Calculated properties

Within HISS, an interstitial H defect in the near-interface region of an amorphous Al2O3/bixbyite In2O3(001) stack (7.3 Å into the bixbyite In2O3 from interface 1, bonded to 1 O at charge +1, bonded to 2 In at charge -1) (remark: one site in one model; one charge is only metastable; its depth differs with its charge; the same calculation in HSE06 missed its lab check) is found to have a transition level above valence band of bixbyite In2O3 (+1/0) of 6.05 eV and a transition level above valence band of bixbyite In2O3 (+1/-1) of 4.43 eV.